Computed values

MgCs₂SiTeSe₃ (space group No. 8) | PET-OMat-S (machine-learned potential) | average volume per atom: 35.1 Å³/atom
V5TaSiC3 (space group P3m1) | r2SCAN meta-GGA | average volume per atom: 11.9 Å³/atom
Na₂TlInBr₄ (space group No. 2) | DFT (PBEsol) | average volume per atom: 31.0 Å³/atom
In₂B₂As₃Bi (space group No. 42) | r2SCAN meta-GGA | average volume per atom: 22.3 Å³/atom